With DFT (PBE), we obtain for SiO2 (silica) (P6222) (biaxially strained by +1.6% in the (11-20) plane) a mean in-plane stress, positive in tension of 3.344 GPa. With DFT (PBE), we obtain for Ga8P7As (F-43m) (+2.25% (111) biaxial strain, out-of-plane dimension fixed) (remark: doubtful) a mean in-plane stress, positive in tension of 3.932 GPa. With DFT (PBEsol), we obtain for PdAuSn8 (C222) (biaxially strained by +0.75% in the (001) plane) a mean in-plane stress, positive in tension of 0.724 GPa. Calculations on fluorite-type CoSi2 (Fm-3m) (+1.5% biaxial strain in the (001) plane, other dimensions held) with DFT (PBEsol) (remark: doubtful) yield a mean in-plane stress, positive in tension of 5.991 GPa.